Compound	Space group	Case	Method	Remark	Result
H2O* + O* → 2 OH* on the Si/Ti-terminated Ti5Si3(0001) surface	-	-	rev-vdW-DF2	the program warned about an electronic state; the barrier may be too low, as DFT didn't follow the whole path	O-H distance in the transition state (breaking bond) 1.34 Å; H-O distance in the transition state (forming bond) 1.13 Å; magnitude of the transition state's imaginary frequency (rigid slab) 608 cm-1; net Bader charge on the adsorbate in the transition state -1.28 e; zero-point correction to the forward barrier -0.11 eV
surface-hydroxylated m-HfO2(001) (7.6 OH_br/nm²)	-	Ti atom (in C9H21O3Ti; bonded to 3 O, and to 3 O of the surface) of the adsorbed product of the step O-H* + Ti(OiPr)4 → O-Ti(OiPr)3* + iPrOH, coverage = 0.95/nm2	r2SCAN ΔSCF on r2SCAN+rVV10 geometries	its lab check passed, but had no case like this; its calibration, in a metal, may not carry over; the product may have lower forms; less sure for a transition metal in a compound	core-level Ti 2p3/2 binding energy (from the vacuum level of the adsorbate-free surface, calibrated to one measured line) 462.60 eV
B diffusion into the Al-terminated NiAl(100) surface	-	1.5 B/nm², most stable site at depth ≤ 2.15 Å → most stable site at 2.15–4.3 Å depth	rev-vdW-DF2	not checked against measurements; a host atom moved far off its site; metastable, as a structure with a displaced host atom lies lower; run without spin, though it may be magnetic; a lower route may have been missed	overall barrier (without zero-point energy) 0.87 eV; zero-point correction to the barrier 0 eV; rate prefactor (300 °C) 5.6e+12 s⁻¹
Mo(NH3)(PF3)3(ad) → Mo(NH2)(PF3)3(ad) + H(ad) on β-Mo2N(001) (Mo/N-terminated)	-	-	rev-vdW-DF2	this method missed its lab check; only an estimate, as no saddle converged	activation barrier from the adsorbed reactant 0.48 eV
the gas-phase protolysis SnCl4 + PH3 → Sn(PH2)Cl3 + HCl	-	-	transition-state theory with Eckart tunneling on PBE0-D3(BJ)//ωB97X-D3(BJ)	the same calculation in ωB97M-V missed its lab check on rates	log10 of the rate constant in cm³ molecule⁻¹ s⁻¹ (100 °C, high-pressure limit) -25.7; log10 of the rate constant in cm³ molecule⁻¹ s⁻¹ (200 °C, high-pressure limit) -22.9; log10 of the rate constant in cm³ molecule⁻¹ s⁻¹ (300 °C, high-pressure limit) -21.1; log10 of the rate constant in cm³ molecule⁻¹ s⁻¹ (400 °C, high-pressure limit) -19.8
H loss from N(CH3)2* to give CH3NCH2* and H* on the Si-terminated (110) facet of Mo3Si already carrying 11.8 O adatoms per nm²	-	1.35 nm² of surface per periodic cell	r2SCAN+rVV10//rev-vdW-DF2	the same calculation in rev-vdW-DF2 missed its lab check on clean surfaces' barriers; the layer has a lower arrangement that the search missed; the surface itself rearranges	energy of the transition state less that on the clean surface, both relative to the gas -0.25 eV
Al3Ti	I4/mmm	random substitution of aluminum by titanium, D022 (TiAl3-type), site fraction 12.0 per 100, equivalent to 16% of Al sites, ferromagnetic initial spin configuration	r2SCAN on PBEsol geometries	from only two cells; this functional tends to overestimate metals' moments; relaxed without spin	density of states at the Fermi level 0.56 states/(eV atom)
dimerized Si(100) slab (2×1 reconstruction, one terminal H per dimer atom)	-	band of the skeletal bend at C bonded to three C and N (mixed with the motion of the slab's own bonds; the lower in wavenumber of 2 such; 3 modes per cell) at the reacting site after the step Si-H* + Mo(NtBu)2(NMe2)2 → Si-Mo(NtBu)2(NMe2)* + HNMe2, cell covering 1.2 square nanometres	PBEsol	not checked against measurements; the product may have lower forms; rough, from few k-points	infrared intensity (per cell, summed over both in-plane directions) 4.3 km/mol
amorphous In-Ga-Zn-O (In:Ga:Zn = 10:1:1)	-	O atom (bonded to 4 In; 2.46 Å from the defect) at an O vacancy holding one H (charge +1; as H on metal; the missing O was bonded to 3 In and 1 Zn; nearest metals In at 2.2 Å, In at 2.3 Å, Zn at 2.7 Å, In at 2.7 Å and Zn at 3.6 Å)	HSE06 on r2SCAN geometries	such values missed their lab check; a learned potential made the glass; the sign means little, as η is near 1	quadrupole coupling C_Q of ¹⁷O -3.09 MHz
4H-CSi	-	S–S defect pair (S_C–S_C), 4H polytype, charge +1, spin 1/2, on the hexagonal site of C and the quasi-cubic site of C, about Cs symmetry, nucleus: Si with 4 C at 1.88 to 1.89 Å, 2.73 Å from the atom with the most spin, mean of 2 alike	HSE06	-	net spin on the atom (in its Voronoi cell) 0.054 electrons; net s spin on the atom (in its PAW sphere) 0.003 electrons; net p spin on the atom (in its PAW sphere) 0.004 electrons; net d spin on the atom (in its PAW sphere) 0.011 electrons
HfO2 (polar orthorhombic, No. 29) doped with Y and V on 6.25% and 6.25% of the cation sites respectively	-	0 GPa, one Hf28Y2V2O64 quasirandom supercell, lowest of the unconstrained ferroelectric switching paths found, 32 formula units	LDA	not checked against measurements; the saddle is unconfirmed	switching barrier 19.3 meV per formula unit
2H-MoS2 (P63/mmc) with a substitutional Se_S density of 7.7×10²⁰ cm⁻³ (2.08% of the S sublattice)	-	periodically doped layered bulk, dopants neutral, r2SCAN+rVV10 cell kept as before doping	r2SCAN+rVV10	not checked against measurements	mean linear lattice strain if the cell were freed 0.113 %; lattice strain along c if the cell were freed 0.182 %; lattice strain perpendicular to c if the cell were freed 0.079 %; linear lattice strain per dopant density 1.48 Å³; calculated change in the band gap from the dopants' lattice strain alone 0.008 eV
otherwise clean GaAs(001)–c(4 × 4)-α	-	reaction H2(g) + Cl* → H* + HCl(g) (exchange with a surface group; the molecule's H atom bonds to the surface group's Cl atom, and the rest of the molecule stays on the surface) at a surface Ga atom, H-capped neighbouring As, middle dimer of the block, lateral cell 1.28 nm²	RPBE//r2SCAN+rVV10	not checked against measurements	adsorption energy before reaction (negative if bound) 0.03 eV; reaction energy (from the separated reactants to the separated products) 0.89 eV; reaction energy (from the separated reactants to the adsorbed products, before desorption) 1.02 eV; desorption energy of the gaseous product -0.13 eV
reaction Rh(EtCp)(chd)* → Rh(cyclo[C(CHCH3)CHCHCHCH])(chd)* + H* on Rh(211)	-	chd: 1,3-cyclohexadiene	optB88-vdW//rev-vdW-DF2	the same calculation in rev-vdW-DF2 missed its lab check; an adsorbate's ring lies on the surface, and has nearly left its metal	activation barrier from the adsorbed reactant 0.81 eV
bare β-Si3N4(0001)	-	reaction SiH2(NEt2)2 → SiH2(NEt2)* + NEt2* (dissociative adsorption), calculated in a cell of 1.50 square nanometers	r2SCAN+rVV10	-	highest occupied level of the slab (before the step, relative to vacuum) -6.21 eV; lowest unoccupied level of the slab (before the step, relative to vacuum) -3.34 eV
MoSi2	I4/mmm	disorder due to antisite defects, long-range order 0.76, with 1 for full order and 0 for random, initialized ferromagnetically, frozen ions, averaged over crystal directions	PBEsol + Kubo-Greenwood	not checked against measurements; the true value may be far higher, owing to localization; the host has few or slow carriers, so it may be off severalfold; run without spin, though such a defect may be magnetic; relaxed without spin	residual resistivity of one spin channel alone (spin parallel to the starting moments) 800 μΩ cm; residual resistivity of one spin channel alone (spin antiparallel to the starting moments) 800 μΩ cm
MgSe4Zn3	P-43m	Rh incorporated on the Mg sublattice, alloy with an ordered atomic arrangement	HSE06	a charge may not be stable	highest stable charge 2 e
the reaction SiH3CH3* → SiH2CH3* + H* on Co/Si-terminated CoSi(100) precovered with 3.4 CH2CHCH2 per nm²	-	1.17 nm² cell	r2SCAN+rVV10//rev-vdW-DF2	the same calculation in rev-vdW-DF2 missed its lab check on clean surfaces' barriers; the layer rearranges into a higher form than its reference, and a lower one may exist; the barrier may be too high, as the path starts above the reactants' lowest state; the slab's lower magnetic state isn't used	activation barrier from the adsorbed reactant 0.33 eV; reverse activation barrier from the separately adsorbed products 0.45 eV
AlAs4In3	P-43m	Pt incorporated on the In sublattice, alloy with an ordered atomic arrangement	G₀W₀@r2SCAN + r2SCAN+rVV10 relaxation energies	spin-orbit coupling matters here, and is left out; less sure for a partly filled d or f shell; a doubtful quasiparticle; not converged with the cell's size; not checked against measurements	transition level above valence band (0/-1) 0.72 eV
wurtzite AlN	P6_3mc	Ge–Zn defect pair (Ge_Al–Zn_Al), lowest-energy configuration for each charge state	HSE06	not checked against measurements	transition level above the valence band top at a hydrostatic volume change of -1.5% (+1/0) 0.423 eV; transition level above the valence band top at a hydrostatic volume change of +1.5% (+1/0) 0.437 eV; transition level above the valence band top at -2% biaxial strain in the (001) plane (+1/0) 0.467 eV; transition level above the valence band top at +2% biaxial strain in the (001) plane (+1/0) 0.361 eV; transition level above the valence band top at -1% strain under uniaxial stress along [100] in the most favourable orientation (+1/0) 0.441 eV; transition level above the valence band top at +1% strain under uniaxial stress along [100] in the most favourable orientation (+1/0) 0.415 eV
zinc-blende GeSi	F-43m	Rh incorporated on the Ge sublattice, ordered model, q = 0, 1 unpaired electron(s), 1×10²⁰ cm⁻³ defects, T = 300 K, RTA	PBEsol (partly with r2SCAN force constants) + T-matrix and Boltzmann transport	the same calculation in r2SCAN missed its lab check; leaves out scattering by the defect's spin or reorientation; rough, as its electronic state depends on the k-points; the real, disordered material conducts heat much less well	phonon frequency (below which 50% of the heat is carried) 2.2 THz; phonon mean free path (below which 50% of the heat is carried) 110 nm
amorphous Ga-Zn-O with Ga:Zn = 1:5	-	O atom (bonded to 4 Zn at 1.86 to 2.06 Å), pristine structure from quench run 4	r²SCAN	such values missed their lab check; a learned potential made the glass	quadrupole coupling C_Q of ¹⁷O 2.12 MHz; field-gradient asymmetry η 0.61
Ge-Si bond breaking by F⁻(aq) in SiGe modeled as a GeH2(SiH3)-SiH3 cluster	-	explicit solvation by 4 further H2O, 1 mol dm⁻³ etchant, direct mechanism involving no adduct, as an alternative to the lowest route found	ωB97M-V/C-PCM//B3LYP-D4	this method missed its lab check; rough, as a constrained structure stands in for a saddle; ωB97M-V's barriers for Ge and SiGe are far above those from measured etch rates	Gibbs energy barrier at 25 °C (largest rise from the reactants or any minimum reached first) 171.0 kJ/mol
Al vacancy near the interface of SiO2 on polar Al0.25Ga0.75N surfaces	-	0.6 Å into the Al0.25Ga0.75N from interface 1, the metal face, (0001), of Al0.25Ga0.75N against SiO2, at a site bonded to 3 N + 1 O	HSE06	one site in one model; a broken-symmetry spin state	net spin moment (charge state 0) 1 μB; shortest distance across the vacancy, N-O (charge state 0) 2.84 Å; largest Hirshfeld spin of one atom, on N (charge state 0) -0.77 μB
amorphous Ga-Zn-O with Ga:Zn = 1:1	-	O atom (neighbours Ga at 1.87 Å (which has 4 O), Ga at 1.93 Å (3 O), Zn at 2.10 Å (4 O); 2.94 Å from the defect) at an O vacancy (charge 0; the missing O was bonded to 2 Ga and 1 Zn; nearest metals Ga at 1.2 Å, Ga at 1.6 Å, Zn at 2.1 Å, Zn at 2.8 Å and Ga at 3.2 Å), 1 eV broadening applied, energy calibrant: measured ZnO peak	r2SCAN with a full core hole	not checked against measurements; a learned potential made the glass	peak cross-section of the O K-edge absorption (1st of 3 peaks) 1.40 Mb; peak cross-section of the O K-edge absorption (2nd of 3 peaks) 0.80 Mb; peak cross-section of the O K-edge absorption (3rd of 3 peaks) 0.62 Mb
5-atom Zn nucleus on a Cu(111) substrate	-	lowest-lying isomer found, unreacted with the support	r2SCAN+rVV10	this method missed its lab check; a larger cell may hold a lower, longer shape	binding energy per atom against isolated adatoms (positive if bound) 0.12 eV; energy to detach one atom as an isolated adatom 0.32 eV; energy per atom relative to the bulk metal 0.05 eV; binding energy per atom against free atoms (positive if bound) 1.64 eV; energy to split into adsorbed clusters of 3 and 2 atoms 0.33 eV
h-BN	P6_3/mmc	B–vacancy defect pair (B_N–V_N), at the measured lattice, charge 0, spin 1/2, about Cs symmetry, nucleus: N with 3 B at 1.39 to 1.44 Å, 2.51 Å from the atom with the most spin	DD-PBE0 on HSE06 geometries	-	isotropic ¹⁴N hyperfine coupling a 0.78 MHz; axial ¹⁴N hyperfine coupling b (A∥ = a + 2b) 2.07 MHz; quadrupole coupling eQVzz/h of ¹⁴N -0.99 MHz; net spin on the atom (in its Voronoi cell) 0.037 electrons
Ga2O3 (amorphous)	-	O atom (bonded to 3 Ga; 3.33 Å from the defect) at an O vacancy (charge +2; the missing O was bonded to 3 Ga; nearest metals Ga at 1.6 Å, Ga at 2.1 Å, Ga at 2.2 Å, Ga at 3.1 Å and Ga at 3.3 Å)	LAK on r2SCAN geometries	such values missed their lab check; a learned potential made the glass; includes a lasting rearrangement of the glass	quadrupole coupling C_Q of ¹⁷O 5.76 MHz
gaseous germanium dichloride (GeCl2)	-	Cl atom (bonded to Ge; one of 2 alike), one molecule in free space	all-electron r2SCAN ΔSCF on r2SCAN+rVV10 geometries	-	core-level Cl 2p3/2 binding-energy shift (relative to Cl bonded to H in gaseous HCl) -1.71 eV
gas-phase reaction WCl5 + SiH3NHSiH3 → W(N(SiH3)2)Cl4 + HCl	-	second reactant: a molecular model of an imide bridge; surface modeled: silicon nitride	ωB97X-D3(BJ)	-	reaction entropy at 298 K and 1 bar -37.1 J/(mol K)
reaction Co(iPr-dad)2* → Co(iPr-dad)* + iPr-dad* on Si-terminated CoSi2(111) precovered with 16.1 Si per nm²	-	1.49 nm² cell, iPr-dad: 1,4-diisopropyl-1,4-diazabutadiene	harmonic transition-state theory on optB88-vdW//rev-vdW-DF2	the same calculation in rev-vdW-DF2 missed its lab check on clean surfaces' barriers; the surface itself rearranges; only an estimate, as no saddle converged; may be too fast, as any rise to the separated fragments isn't counted	log10 of the forward rate constant in s⁻¹ (200 °C) -3.7; log10 of the forward rate constant in s⁻¹ (300 °C) -0.9; log10 of the forward rate constant in s⁻¹ (400 °C) 1.1; log10 of the reaction probability per collision from the gas (300 °C) -6.3
gaseous SnF4(PMe3)	-	name: tetrafluoro(trimethylphosphine)tin	G0W0@ωB97X-D3(BJ)//ωB97X-D3(BJ)	not checked against measurements	binding energy of occupied level 2 (counted from the highest, with levels of like energy grouped) 13.6 eV; binding energy of occupied level 3 (counted from the highest, with levels of like energy grouped) 13.6 eV; binding energy of occupied level 4 (counted from the highest, with levels of like energy grouped) 13.9 eV; binding energy of occupied level 5 (counted from the highest, with levels of like energy grouped) 14.1 eV; binding energy of occupied level 6 (counted from the highest, with levels of like energy grouped) 15.0 eV; binding energy of occupied level 7 (counted from the highest, with levels of like energy grouped) 15.1 eV